Compound, Space group, Case, Theory, Remark, Result, lab value
monoclinic ordered GeS0.5Te0.5, Cm, -, LDA, doubtful: it includes the strain energy of another functional's geometry, ΔEf -0.18 eV per atom, -
hexagonal BaZrO3 (barium zirconate), P63/mmc, "nitrogen on the oxygen site (6-fold site), 1 in 18", PBEsol, -, lattice parameter along the a axis 5.968 Å; c 14.74 Å; ⟨d⟩ from the doped site to its 2 NNs 2.218 Å; ΔV_atom/V_atom -0.076 %, -
Ir2ZnSi2, P-3m1, "(0001) surface, 16.5 Å film", rev-vdW-DF2, -, DOS within ~0.2 eV of EF 0.355 states/eV per atom, -
orthorhombic Al1 Cu1 Nb1 Ru1, Pmmm, -, r2SCAN, -, lattice parameter along the a axis 3.097 Å; unit cell dimension b 4.248 Å; c 4.402 Å, -
monoclinic ordered Sc0.8In0.2N, C2/m, -, PBEsol, -, directionally averaged hole effective mass (harmonic mean) 0.511 m_0; G_VRH 140.6 GPa; E_VRH 343.4 GPa; ν (Hill average) 0.221; vL (polycrystal) 8.626 km/s, -
L12 VPt3, -, "neutral boron interstitial, 32-atom cell", PBE, -, DOS within ~0.4 eV of EF 0.982 states/eV per atom; spin polarisation of the electronic states near the Fermi level 74.77 %; total magnetic moment per cell 11.96 Bohr magnetons; max. atomic spin moment ms 1.584 Bohr magnetons, -
kotulskite (palladium monotelluride), -, "(11-20) surface plane, 10.5 Å film", PBE, -, surface energy 0.48 J/m², -
(11-20)-oriented hexagonal Pt2 Si3 surface, P63/mmc, 3.9 Å film, PBE, -, theoretical bandgap energy 0.00 eV, -
trigonal ordered Sn0.375Si0.125Ge0.5, P3m1, "neutral germanium on the silicon site, 32-atom cell", PBEsol, -, theoretical energy of the lowest unoccupied state relative to the highest occupied state 0.000 eV, -
tetragonal ordered Ru2As0.5P0.5, P4mm, "zinc on the arsenic site, 1 in 4", PET-OMAD-S (machine-learned potential), -, substitution energy E_sub 1.28 eV, -
tetragonal Cd (cadmium), I4/mmm, "(001) surface plane, 10.1 Å film", LDA, doubtful: it includes the strain energy of another functional's geometry, surface energy 1.12 J/m², Cd (phase not stated): mean surface energy = 0.675 J/m² (563 to 573 K)
(001)-oriented tetragonal tungsten disilicide surface, -, 15.6 Å film, PBE, doubtful: it includes the strain energy of another functional's geometry, surface energy 2.52 J/m², -
In5P4As, Cm, "neutral P vacancy (site 4 of 4), 30-atom cell", PBE, -, mean outward displacement of first-shell atoms from the defect site -0.234 Å; maximum host-atom displacement Δr_max 0.355 Å, -
cubic Cl6 Rb2 Sb1, Fm-3m, -, r2SCAN, -, DOS within ~0.2 eV of EF 0.388 states/eV per atom, -
Mn3CoPt2Ni2, C2/m, -, PBEsol, -, spin polarisation of the electronic states near the Fermi level -3.20 %; max. atomic spin moment ms 3.181 Bohr magnetons, -
trigonal Ga3 Pt2, P-3m1, -, PBE, doubtful: it includes the strain energy of another functional's geometry, ΔEf -0.59 eV per atom, -